DFT results

formula & symmetry & system & method & remark & result \\
\hline
RbIn$_4$ & #139 & cell and coordinates from the r²SCAN meta-GGA & HSE06 + Boltzmann transport with a constant relaxation time & the same calculation in r2SCAN missed its lab check on Hall coefficients for a constant mean free path; a component's sign depends on the scattering that is assumed; so anisotropic that a polycrystal's value can lie far from the mean & ordinary low-field Hall coefficient R$_H$ for B ∥ a at 295 K (negative for electrons) -2.09 ×10⁻¹⁰ m³/C; low-field ordinary Hall coefficient R$_H$ at 295 K for B ∥ c 2.32 ×10⁻¹⁰ m³/C; orientation-averaged normal Hall coefficient at 295 K (low field, negative for n-type conduction) -0.617 ×10⁻¹⁰ m³/C \\
CaRh$_2$Si$_2$ & #139 & cell and coordinates from the r²SCAN meta-GGA & PBEsol + Boltzmann transport with a constant mean free path & the same calculation in r2SCAN missed its lab check; the mean Hall coefficient's sign depends on the scattering that is assumed & ordinary low-field Hall coefficient R$_H$ for B ∥ a at 295 K (negative for electrons) 1.87 ×10⁻¹⁰ m³/C; low-field ordinary Hall coefficient R$_H$ at 295 K for B ∥ c -5.17 ×10⁻¹⁰ m³/C; orientation-averaged normal Hall coefficient at 295 K (low field, negative for n-type conduction) -0.476 ×10⁻¹⁰ m³/C \\
LiRh3 & Imm2 & r2SCAN structure, axes a < c < b & HSE06 + Boltzmann transport with a constant relaxation time & the same calculation in r2SCAN missed its lab check on Hall coefficients for a constant mean free path; so anisotropic that a polycrystal's value can lie far from the mean & ordinary low-field Hall coefficient R$_H$ for B ∥ a at 295 K (negative for electrons) 0.392 ×10⁻¹⁰ m³/C; low-field Hall coefficient R$_0$ for H ∥ b at T = 295 K 0.831 ×10⁻¹⁰ m³/C; low-field ordinary Hall coefficient R$_H$ at 295 K for B ∥ c 1.09 ×10⁻¹⁰ m³/C; orientation-averaged normal Hall coefficient at 295 K (low field, negative for n-type conduction) 0.771 ×10⁻¹⁰ m³/C \\
BaAg$_5$ & #191 & cell and coordinates from the r²SCAN meta-GGA & r²SCAN + Boltzmann transport with a constant mean free path & this method missed its lab check; a component's sign depends on the scattering that is assumed; so anisotropic that a polycrystal's value can lie far from the mean & ordinary low-field Hall coefficient R$_H$ for B ∥ a at 295 K (negative for electrons) -1.32 ×10⁻¹⁰ m³/C; low-field ordinary Hall coefficient R$_H$ at 295 K for B ∥ c -6.54 ×10⁻¹⁰ m³/C; orientation-averaged normal Hall coefficient at 295 K (low field, negative for n-type conduction) -3.06 ×10⁻¹⁰ m³/C \\
TaOsTe$_4$ & #31 & relaxed using the r2SCAN functional, a the shortest axis and c the longest & PBEsol + Boltzmann transport with a constant mean free path & the same calculation in r2SCAN missed its lab check; without dispersion, so weakly bound layers or chains may lie too far apart; so anisotropic that a polycrystal's value can lie far from the mean & ordinary low-field Hall coefficient R$_H$ for B ∥ a at 295 K (negative for electrons) 30.3 ×10⁻¹⁰ m³/C; low-field Hall coefficient R$_0$ for H ∥ b at T = 295 K 10.1 ×10⁻¹⁰ m³/C; low-field ordinary Hall coefficient R$_H$ at 295 K for B ∥ c 4.92 ×10⁻¹⁰ m³/C; orientation-averaged normal Hall coefficient at 295 K (low field, negative for n-type conduction) 15.1 ×10⁻¹⁰ m³/C \\
LaIr$_5$ & #191 & cell and coordinates from the r²SCAN meta-GGA & PBEsol + Boltzmann transport with a constant mean free path & the same calculation in r2SCAN missed its lab check & ordinary low-field Hall coefficient R$_H$ for B ∥ a at 295 K (negative for electrons) 1.31 ×10⁻¹⁰ m³/C; low-field ordinary Hall coefficient R$_H$ at 295 K for B ∥ c 1.98 ×10⁻¹⁰ m³/C; orientation-averaged normal Hall coefficient at 295 K (low field, negative for n-type conduction) 1.53 ×10⁻¹⁰ m³/C \\
TaNi$_2$ & #139 & cell and coordinates from the r²SCAN meta-GGA & r²SCAN + Boltzmann transport with a constant relaxation time & this method missed its lab check on Hall coefficients for a constant mean free path; the lattice has imaginary phonons at 295 K in one or more functionals & ordinary low-field Hall coefficient R$_H$ for B ∥ a at 295 K (negative for electrons) 2.69 ×10⁻¹⁰ m³/C; low-field ordinary Hall coefficient R$_H$ at 295 K for B ∥ c 2.20 ×10⁻¹⁰ m³/C; orientation-averaged normal Hall coefficient at 295 K (low field, negative for n-type conduction) 2.53 ×10⁻¹⁰ m³/C \\
L12 HfRh$_3$ & - & - & RPBE + Boltzmann transport with electron-phonon scattering & the same calculation in r2SCAN missed its lab check on Hall coefficients for a constant mean free path & ordinary Hall coefficient for ω$_{cτ}$ ≪ 1 at 295 K (R$_H$ < 0 for electrons) 2.78 ×10⁻¹⁰ m³/C; Hall mobility limited by electron-phonon scattering at T = 295 K 21 cm²/(V s) \\
L12 YIn$_3$ & - & cell and coordinates from the r²SCAN meta-GGA & r²SCAN + Boltzmann transport with a constant relaxation time & this method missed its lab check on Hall coefficients for a constant mean free path & ordinary Hall coefficient for ω$_{cτ}$ ≪ 1 at 295 K (R$_H$ < 0 for electrons) -3.53 ×10⁻¹⁰ m³/C \\
Y3Os & Pnma & r2SCAN structure, axes c < a < b & r²SCAN + Boltzmann transport with a constant relaxation time & this method missed its lab check on Hall coefficients for a constant mean free path & ordinary low-field Hall coefficient R$_H$ for B ∥ a at 295 K (negative for electrons) -3.17 ×10⁻¹⁰ m³/C; low-field Hall coefficient R$_0$ for H ∥ b at T = 295 K -9.82 ×10⁻¹⁰ m³/C; low-field ordinary Hall coefficient R$_H$ at 295 K for B ∥ c -1.83 ×10⁻¹⁰ m³/C; orientation-averaged normal Hall coefficient at 295 K (low field, negative for n-type conduction) -4.94 ×10⁻¹⁰ m³/C \\
orthorhombic PdSn & - & DFT-r2SCAN optimised structure, b$_0$ < a$_0$ < c$_0$ & r²SCAN + Boltzmann transport with a constant relaxation time & this method missed its lab check on Hall coefficients for a constant mean free path; a component's sign depends on the scattering that is assumed & ordinary low-field Hall coefficient R$_H$ for B ∥ a at 295 K (negative for electrons) -0.042 ×10⁻¹⁰ m³/C; low-field Hall coefficient R$_0$ for H ∥ b at T = 295 K -3.67 ×10⁻¹⁰ m³/C; low-field ordinary Hall coefficient R$_H$ at 295 K for B ∥ c 0.069 ×10⁻¹⁰ m³/C; orientation-averaged normal Hall coefficient at 295 K (low field, negative for n-type conduction) -1.21 ×10⁻¹⁰ m³/C \\
C14 HfAl2 & P63/mmc & r2SCAN structure & r²SCAN + spin-orbit coupling + Boltzmann transport with a constant mean free path & the same calculation in r2SCAN missed its lab check; a component's sign depends on the scattering that is assumed & ordinary low-field Hall coefficient R$_H$ for B ∥ a at 295 K (negative for electrons) 11.5 ×10⁻¹⁰ m³/C; low-field ordinary Hall coefficient R$_H$ at 295 K for B ∥ c 7.94 ×10⁻¹⁰ m³/C; orientation-averaged normal Hall coefficient at 295 K (low field, negative for n-type conduction) 10.3 ×10⁻¹⁰ m³/C \\
Sc$_3$RuC$_4$ & #12 & r²SCAN geometry, b < c < a setting & HSE06 + Boltzmann transport with a constant relaxation time & the same calculation in r2SCAN missed its lab check on Hall coefficients for a constant mean free path; the mean Hall coefficient's sign depends on the scattering that is assumed; so anisotropic that a polycrystal's value can lie far from the mean & orientation-averaged normal Hall coefficient at 295 K (low field, negative for n-type conduction) 6.45 ×10⁻¹⁰ m³/C \\
hexagonal Ti$_5$Si$_3$ & - & cell and coordinates from the r²SCAN meta-GGA & LAK + Boltzmann transport with a constant relaxation time & the same calculation in r2SCAN missed its lab check on Hall coefficients for a constant mean free path & ordinary low-field Hall coefficient R$_H$ for B ∥ a at 295 K (negative for electrons) 0.341 ×10⁻¹⁰ m³/C; low-field ordinary Hall coefficient R$_H$ at 295 K for B ∥ c 6.34 ×10⁻¹⁰ m³/C; orientation-averaged normal Hall coefficient at 295 K (low field, negative for n-type conduction) 2.34 ×10⁻¹⁰ m³/C \\
β-IrSn$_4$ & - & cell and coordinates from the r²SCAN meta-GGA & r²SCAN + spin-orbit coupling + Boltzmann transport with a constant mean free path & the same calculation in r2SCAN missed its lab check & ordinary low-field Hall coefficient R$_H$ for B ∥ a at 295 K (negative for electrons) -0.021 ×10⁻¹⁰ m³/C; low-field ordinary Hall coefficient R$_H$ at 295 K for B ∥ c -0.052 ×10⁻¹⁰ m³/C; orientation-averaged normal Hall coefficient at 295 K (low field, negative for n-type conduction) -0.031 ×10⁻¹⁰ m³/C \\
Sr4In2N & I41/amd & r2SCAN structure & r²SCAN + Boltzmann transport with a constant relaxation time & this method missed its lab check on Hall coefficients for a constant mean free path; so anisotropic that a polycrystal's value can lie far from the mean & ordinary low-field Hall coefficient R$_H$ for B ∥ a at 295 K (negative for electrons) 25.1 ×10⁻¹⁰ m³/C; low-field ordinary Hall coefficient R$_H$ at 295 K for B ∥ c 6.76 ×10⁻¹⁰ m³/C; orientation-averaged normal Hall coefficient at 295 K (low field, negative for n-type conduction) 19.0 ×10⁻¹⁰ m³/C \\
NaAuSn & #62 & DFT-r2SCAN optimised structure, b$_0$ < a$_0$ < c$_0$ & r²SCAN + spin-orbit coupling + Boltzmann transport with a constant mean free path & the same calculation in r2SCAN missed its lab check & ordinary low-field Hall coefficient R$_H$ for B ∥ a at 295 K (negative for electrons) 1.83 ×10⁻¹⁰ m³/C; low-field Hall coefficient R$_0$ for H ∥ b at T = 295 K -5.84 ×10⁻¹⁰ m³/C; low-field ordinary Hall coefficient R$_H$ at 295 K for B ∥ c -3.29 ×10⁻¹⁰ m³/C; orientation-averaged normal Hall coefficient at 295 K (low field, negative for n-type conduction) -2.43 ×10⁻¹⁰ m³/C \\
Ti$_2$Pd$_3$ & #63 & crystal structure from r²SCAN, lattice constants ordered c < b < a & r²SCAN + spin-orbit coupling + Boltzmann transport with a constant relaxation time & the same calculation in r2SCAN missed its lab check on Hall coefficients for a constant mean free path; the mean Hall coefficient's sign depends on the scattering that is assumed & ordinary low-field Hall coefficient R$_H$ for B ∥ a at 295 K (negative for electrons) 1.61 ×10⁻¹⁰ m³/C; low-field Hall coefficient R$_0$ for H ∥ b at T = 295 K -1.99 ×10⁻¹⁰ m³/C; low-field ordinary Hall coefficient R$_H$ at 295 K for B ∥ c -5.57 ×10⁻¹⁰ m³/C; orientation-averaged normal Hall coefficient at 295 K (low field, negative for n-type conduction) -1.98 ×10⁻¹⁰ m³/C \\
Pt$_2$Al$_3$ & #164 & cell and coordinates from the r²SCAN meta-GGA & LAK + Boltzmann transport with a constant relaxation time & the same calculation in r2SCAN missed its lab check on Hall coefficients for a constant mean free path & ordinary low-field Hall coefficient R$_H$ for B ∥ a at 295 K (negative for electrons) 4.65 ×10⁻¹⁰ m³/C; low-field ordinary Hall coefficient R$_H$ at 295 K for B ∥ c 4.93 ×10⁻¹⁰ m³/C; orientation-averaged normal Hall coefficient at 295 K (low field, negative for n-type conduction) 4.75 ×10⁻¹⁰ m³/C \\
Au$_2$ScAl & #225 & cell and coordinates from the r²SCAN meta-GGA & PBEsol + Boltzmann transport with a constant mean free path & the same calculation in r2SCAN missed its lab check & ordinary Hall coefficient for ω$_{cτ}$ ≪ 1 at 295 K (R$_H$ < 0 for electrons) 1.30 ×10⁻¹⁰ m³/C \\
Zr$_3$Hg & #223 & cell and coordinates from the r²SCAN meta-GGA & r²SCAN + Boltzmann transport with a constant mean free path & this method missed its lab check & ordinary Hall coefficient for ω$_{cτ}$ ≪ 1 at 295 K (R$_H$ < 0 for electrons) 3.29 ×10⁻¹⁰ m³/C \\
Rh$_3$Se$_8$ & #148 & cell and coordinates from the r²SCAN meta-GGA & HSE06 + Boltzmann transport with a constant relaxation time & the same calculation in r2SCAN missed its lab check on Hall coefficients for a constant mean free path; so anisotropic that a polycrystal's value can lie far from the mean & ordinary low-field Hall coefficient R$_H$ for B ∥ a at 295 K (negative for electrons) -0.129 ×10⁻¹⁰ m³/C; low-field ordinary Hall coefficient R$_H$ at 295 K for B ∥ c -12.2 ×10⁻¹⁰ m³/C; orientation-averaged normal Hall coefficient at 295 K (low field, negative for n-type conduction) -4.16 ×10⁻¹⁰ m³/C \\
Cu & - & cell and coordinates from the r²SCAN meta-GGA & r²SCAN + Boltzmann transport with a constant mean free path & this method missed its lab check & ordinary Hall coefficient for ω$_{cτ}$ ≪ 1 at 295 K (R$_H$ < 0 for electrons) -0.357 ×10⁻¹⁰ m³/C \\
CsCl-type IrGa & - & - & RPBE + Boltzmann transport with electron-phonon scattering & the same calculation in r2SCAN missed its lab check on Hall coefficients for a constant mean free path & ordinary Hall coefficient for ω$_{cτ}$ ≪ 1 at 295 K (R$_H$ < 0 for electrons) 2.29 ×10⁻¹⁰ m³/C; Hall mobility limited by electron-phonon scattering at T = 295 K 18 cm²/(V s) \\